First-principles data

* CaZnAsN (P4/nmm), keeping the CaNiAsN lattice: r2SCAN calculated bandgap 0.00 eV